Computed values

crystal  system  functional  remark  log10 of the lowest-barrier hop's rate per second (charge -1, H moves among the metals, at 100 °C)  log10 of the lowest-barrier hop's rate per second (charge -1, H moves among the metals, at 250 °C)  log10 of the lowest-barrier hop's rate per second (charge -1, H moves among the metals, at 400 °C)
H_i in low-density a-InGaZnO4 (ρ = 5.24 g/cm³)  averaged over sites  HSE06 + transition-state theory with r2SCAN prefactors  a learned potential made the glass; not checked against measurements; in r2SCAN it would probably ionise first at some sites  3.5  6.2  7.7